Computed values

Compound  Space group  Functional  Result  experiment
Bi2Mo3O12  P21/c  revTPSS  lattice constant a 7.735 Å; lattice constant b 11.417 Å; lattice constant c 11.977 Å; cell angle β 114.71 degrees  -
A15 V₃Sn  -  optB88-vdW  lattice constant a 4.947 Å  a = 4.984 Å (A15)